RPBE ΔSCF on r2SCAN+rVV10 geometries predicts that a C atom (in C4H11OSi; bonded to 2 H, O and C) of reacted SiMe3(OEt) (split into C4H11OSi (on Ru) and CH3 (on Ru)) on clean Ru(0001) (coverage 0.99 × 10¹⁴ cm⁻²) (remark: its lab check passed, but had no case like this; other products may be lower) has a C 1s core-electron binding energy (CEBE) from E_F on a scale anchored to one measured line of 285.65 eV. r2SCAN ΔSCF on r2SCAN+rVV10 geometries gives a C atom (in C4H10Al; bonded to 3 H and C; one of 2 alike) of reacted AlEt3 (split into C4H10Al (on Ir and O) and C2H5 (on O)) on (111) surface of iridium with 25% of its fcc hollows occupied by oxygen in a 2×2 superstructure (coverage 0.98 × 10¹⁴ cm⁻²) (remark: its lab check passed, but had no case like this; other products may be lower) a C 1s core-electron binding energy (CEBE) from E_F on a scale anchored to one measured line of 283.93 eV.